crystal  space group  system  method  remark  ionisation energy [eV]
AuHS  Aem2  sheet, 3 layers  HSE12  -  5.54
Au2Rb2SeTe(0 1 0)  Amm2  3.5 Å film  SG4  doubtful: the cells may differ in a second way, such as a distortion that only some of them made, so their differences needn't come from the stated change  3.86